Calculated properties

When a (10-11)-oriented surface of RhPt2Al4 (space group R-3m) (10.8 Å film) is calculated with PET-OMat-S (machine-learned potential), the specific surface energy is 1.53 J m⁻².
We ran r2SCAN meta-GGA on a (10-10)-oriented surface of Mg3ZnAl3Ge2 (space group P-62m) (11.7 Å film) and found that its specific surface energy is 0.78 J m⁻².
When a (100)-oriented surface of Pt4Ag5 (space group I4/mmm) (8.5 Å film) is calculated with r2SCAN meta-GGA, the specific surface energy is 1.44 J m⁻².
We ran DFT-LDA on the (110) surface of Ta5W4Cu (space group P4/mmm) (9.1 Å film) (remark: doubtful: it includes the strain energy of another functional's geometry) and found that its specific surface energy is 3.28 J m⁻².
When a (100)-oriented surface of Cu5Sn (space group Cmmm) (3.8 Å film) is calculated with HSE06 hybrid DFT (remark: doubtful: it includes the strain energy of another functional's geometry), the specific surface energy is 1.12 J m⁻².
When the (10-10) surface of ScNb2B6 (space group P6/mmm) (18.6 Å film) is calculated with DFT (PBEsol), the specific surface energy is 3.89 J m⁻².
We ran PET-OMAD-S (machine-learned potential) on a (110)-oriented surface of ScTe (space group P4/nmm) (14.1 Å film) and found that its specific surface energy is 0.44 J m⁻².
We ran SCAN on a (001)-oriented surface of BaAg2HfSe4 (space group I222) (12.8 Å film) (remark: doubtful: it includes the strain energy of another functional's geometry) and found that its specific surface energy is 0.27 J m⁻².
When a (110)-oriented surface of Fe5Pt3Pd2 (space group P4/mmm) (7.6 Å film) is calculated with HSE06 hybrid DFT (remark: doubtful: it includes the strain energy of another functional's geometry), the specific surface energy is 1.82 J m⁻².
We ran r2SCAN meta-GGA on a (100)-oriented surface of LaAu6 (space group C2/c) (7.7 Å film) and found that its specific surface energy is 0.95 J m⁻².
When a (110)-oriented surface of ScHfRhCo (space group F-43m) (6.7 Å film) is calculated with MACE-MPA-0 (machine-learned potential), the specific surface energy is 1.59 J m⁻².
We ran MACE-MPA-0 (machine-learned potential) on a (001)-oriented surface of MgLa2 (space group Cmcm) (14.3 Å film) (remark: doubtful: the cells may differ in a second way, such as a distortion that only some of them made, so their differences needn't come from the stated change) and found that its specific surface energy is 0.65 J m⁻².
We ran PET-OMat-S (machine-learned potential) on a (11-20)-oriented surface of Cd2SnS2Se (space group P3m1) (7.9 Å film) and found that its specific surface energy is 0.23 J m⁻².
When a (110)-oriented surface of TiRh4Al5 (space group P4/mmm) (8.3 Å film) is calculated with r²SCAN+SOC (remark: doubtful: it includes the strain energy of another functional's geometry), the specific surface energy is 2.00 J m⁻².
We ran HSE06 hybrid DFT on a (100)-oriented surface of YB (space group Cmcm) (8.8 Å film) (remark: doubtful: it includes the strain energy of another functional's geometry) and found that its specific surface energy is 1.73 J m⁻².
When a (11-20)-oriented surface of SrZnOTe (space group P63mc) (6.2 Å film) is calculated with HISS (remark: doubtful: it includes the strain energy of another functional's geometry), the specific surface energy is 0.50 J m⁻².